First-principles data

| Crystal | Symmetry | System | Functional | Remark | Result |
|---|---|---|---|---|---|
| a-GaZnO (Ga:Zn = 5:1) | - | O atom (bonded to 2 Ga and 1 Zn at 1.82 to 1.91 Å), quenched structure 1, no defects | r²SCAN | such values missed their lab check; a learned potential made the glass | ¹⁷O quadrupole coupling C_Q (eQV_zz/h) 5.83 MHz; electric-field-gradient (EFG) asymmetry η 0.52 |
| LuPtSi | Pnma | r2SCAN structure, axes b < a < c | r2SCAN + spin-orbit coupling | - | average Fermi velocity 5.69 ×10⁵ m/s |
| bare Cu2O(111) | - | ligand transfer O* + SF4 → O-SF3* + F*, which hands F to a top Cu atom (originally bonded to 1 O), 1.24 nm² cell | r2SCAN+rVV10 | not checked against measurements; its electronic state is in doubt; other bonds change too | reaction energy from the separated reactants to the product -2.32 eV |
| amorphous In-Ga oxide (In:Ga = 2:1) | - | In atom (bonded to 6 O; 3.88 Å from the defect) at an O vacancy holding one H (charge +1; as H on metal; the missing O was bonded to 2 In and 1 Ga; nearest metals In at 2.0 Å, In at 2.1 Å, Ga at 2.8 Å, In at 3.1 Å and Ga at 3.2 Å) | r²SCAN | such values missed their lab check, which had only other elements; a learned potential made the glass; includes a lasting rearrangement of the glass | QCC C_Q for In-115 -369 MHz; electric-field-gradient (EFG) asymmetry η 0.45 |
| amorphous Si3N4, surface groups: 4.3 NH2/nm² + 4.3 NH/nm² | - | H2 adsorbed on a full inhibitor layer of benzenethiol (bound by PhSH + NH2* → C6H5S* + NH3; 3.4 per nm²), supercell area of 1.16 nm² | optB88-vdW//r2SCAN+rVV10 | r2SCAN+rVV10 missed its lab check on layers' densities and losses; one patch of a glass that a learned potential made; the slab has a lower form | molecular adsorption energy, E(surface + molecule) − E(surface) − E(molecule) -0.09 eV |
| the asymmetric 91° grain boundary (9 -1 2)/(0 1 -5) in C11b MoSi2 | - | - | PBEsol | not checked against measurements | specific grain boundary energy 2.24 J m-2 |
| wurtzite GaN with Zn on 4.17% of the cation sites and Sn on 4.17% of the cation sites | - | stress-free, one quasi-random Ga44Zn2Sn2N48 cell | HSE06 | this method missed its lab check | computed electronic band gap (counting any defect levels) 2.83 eV |
| hydroxylated (-111) surface of monoclinic HfO2 with 2.3 terminal OH/nm² and 2.3 bridging OH/nm² | - | band of the rock of CH3 bonded to Si (mixed with the antisymmetric Si-C stretch of CH3 bonded to Si; the 3rd highest in wavenumber of 3 such; 3 modes per cell) at the reacting site after the step O-H* + SiMe3(NMe2) → O-SiMe3* + HNMe2, simulation cell of 1.3 nm² | rev-vdW-DF2 | such values missed their lab check in r2SCAN+rVV10; the product may have lower forms | ω_harm (intensity-weighted mean) 665 cm^-1 |
| tetragonal Hf0.5Zr0.5O2:Sn (P42/nmc, Sn at 18.8% of cations) | - | no applied stress, one SQS realization with cell contents Hf13Zr13Sn6O64 | r²SCAN | not checked against measurements; the tetragonal cell is distorted, and is tetragonal only on average | average ion-clamped dielectric constant ε_∞ 4.75 |
| gas-phase fragmentation of Rh(NO) into atomic rhodium and NO | - | - | r2SCAN-D4//ωB97X-D3(BJ) | not checked against measurements; a ground state's spin is unsure; an atom's spin-orbit lowering may be too small | BDE(0 K) 2.95 eV |
| amorphous InGaZnO4 with 6.9 OH groups/nm² | - | O atom (in C2H6GaO; bonded to H and Ga, and to Ga of the surface) of the adsorbed product of the step O-GaEt2* + H2O → O-GaEt(OH)* + C2H6 (earlier: GaEt3 binds at O-H and loses Et as C2H6), at a coverage of 0.86/nm² | r2SCAN ΔSCF on r2SCAN+rVV10 geometries | not checked against measurements; one small patch, and a learned potential made the glass; the surface is metastable, as it has a lower form; the product may have lower forms | O 1s CLS relative to O coordinated to 2 H in an isolated H2O molecule -2.23 eV; O 1s binding-energy shift excluding final-state relaxation, relative to O coordinated to 2 H in gaseous H2O 0.68 eV; O 1s core-level shift minus its initial-state part, relative to O bonded to 2 H in gas-phase H2O -2.91 eV |
| the reaction AlHF* → AlH* + F* on Rh(111) | - | - | optB88-vdW//rev-vdW-DF2 | this method puts whole depositions too far uphill; a bond is so stretched that an adsorbate may be little more than its pieces | ΔE of reaction with adsorbates at infinite separation 2.19 eV |
| diamond-cubic germanium | Fd-3m | Au at an interstitial site, lowest-energy state along the hop path | HSE06 | the same calculation in r2SCAN missed its lab check | minimum principal component of the elastic dipole tensor, charge state +1, Fermi level at the valence band maximum (positive for expansion) 8.4 eV; intermediate principal double-force moment of the defect (elastic dipole, positive = expansive), charge +1, Fermi level at the top of the valence band 11.4 eV; P_1 in the +1 charge state for E_F = E_v (elastic dipole principal values ordered P_1 ≥ P_2 ≥ P_3, positive for dilatation of the crystal) 11.4 eV |
| H2 on the bare copper (111) surface | - | adsorbed without dissociation, 1.14/nm² | r2SCAN+rVV10 | at best metastable, as a reacted form is lower in r2SCAN+rVV10 | closest-contact distance between adsorbate H and surface Cu atoms not bonded to each other 2.83 Å; largest change in H-H bond length on adsorption 0.005 Å |
| amorphous AlN network | - | one H2 molecule, lowest-energy solute site in one amorphous cell, centred 1.98 Å from the nearest atom of the solute-free host, minimum solute–host separation r(H–Al) = 1.95 Å | r2SCAN+rVV10 | not checked against measurements; a learned potential made the glass; for the intact gas, which may also react with the glass | solution energy (relative to the free gas, negative if bound) 0.66 eV; ZPE correction to the solution energy 0.17 eV |
| clean Ru(0001) surface | - | surface Ru atom (bonded to 9 Ru, and to C and Ru of the adsorbate; 0.2 Å above the adsorbate-free surface's top heavy atom; one of 2 alike) beside reacted RuCpEt(CO)2 (split into C8H10ORu (on Ru) and CO (on Ru)), at a coverage of 0.99/nm² | r2SCAN ΔSCF on r2SCAN+rVV10 geometries | its lab check passed, but had no case like this; other products may be lower | Fermi-referenced Ru 3d5/2 XPS binding energy calibrated to a single measured peak 279.72 eV; Ru 3d5/2 CLS relative to the substrate component -0.28 eV; Ru 3d5/2 BE shift from the substrate line (initial-state part only) -0.29 eV; final-state (screening) contribution to the Ru 3d5/2 binding energy shift from the substrate line 0.01 eV |
| cleavage of hydrogen from surface-bound CHOH, with HCO and H both staying adsorbed, on θ-CuAl2(001) terminated by aluminum | - | - | r2SCAN+rVV10//rev-vdW-DF2 | the same calculation in rev-vdW-DF2 missed its lab check | transition-state energy relative to the adsorbed reactant 0.82 eV |
| amorphous phase of In-Ga-Zn-O with 2:2:1 cation stoichiometry | - | O atom (bonded to 1 In, 1 Ga and 1 Zn at 1.89 to 2.20 Å), quenched structure 2, no defects | r2SCAN with semicore states | such values missed their lab check; a learned potential made the glass | ¹⁷O quadrupole coupling C_Q (eQV_zz/h) 3.81 MHz |
| B_Rh defect 0.2 Å beneath the Al/Rh-terminated (110) surface of RhAl | - | - | rev-vdW-DF2 | - | height h of B above the top atoms of the bare surface -0.42 Å; shift of B from its lattice site 0.59 Å; shortest B–Rh distance 2.16 Å; shortest B–Al distance 2.21 Å; partial charge on B from Bader analysis -0.98 e; largest shift in a host atom's position 0.31 Å |
| ZnO:Mo (P63mc, [Mo] = 1.2×10²¹ cm⁻³, 2.78% of Zn sites) | - | regular array of uncharged dopant atoms, r2SCAN-optimized cell of the undoped host, site point group 3m, spin-orbit effects omitted | r²SCAN | not checked against measurements | mean energy of the second-lowest majority-spin Mo d level in the conduction band (above the valence band edge) 3.34 eV; bottom of the second-lowest majority-spin Mo d level in the conduction band (above the valence band edge) 3.13 eV; top of the second-lowest majority-spin Mo d level in the conduction band (above the valence band edge) 3.81 eV; filling of the second-lowest majority-spin Mo d level in the conduction band 0.0 %; share on Mo of the second-lowest majority-spin Mo d level in the conduction band 56 % |
| cubic yttrium sesquioxide | - | Pd at an interstitial site | DD-RSH-CAM | a further charge may be stable; a lower state may be missing; the carriers may be the host's own; a charge may not be stable; this method missed its lab check | lowest charge state that is stable -3 e |
| individual C atom on the (111) surface of Ag | - | - | PBEsol | not checked against measurements | E_ad, free-atom reference (negative for exothermic adsorption) -3.909 eV |
| hydroxylated α-Al2O3(0001) surface with 15.3 bridging OH groups per nm² | - | loss peak (mostly the O-H stretch of hydrogen-bonded OH bonded to two Al) in the infrared difference spectrum (after less before, reacting groups only, field normal to the surface, 20 cm-1 line width) of the step O-MoF5* + H2O → O-MoF4(OH)* + HF (earlier: MoF6 binds at O-H and loses F as HF), simulation cell of 1.4 nm² | r2SCAN+rVV10 | such values missed their lab check in r2SCAN+rVV10; the product may have lower forms | harmonic wavenumber 3824 cm^-1 |
| substitutional W on the Ga site plus added H near the a-SiO2/a-InGaZnO4 heterointerface (interface model 2) | - | within non-crystalline InGaZnO4, 2.5 Å from interface no. 1 | HSE06 | one site in one model; the passivant doesn't stay bonded at the defect; its depth differs with its charge | total spin moment in charge state +3 1 μB; Hirshfeld spin moment of the In atom carrying the most spin, charge state +3 0.42 μB |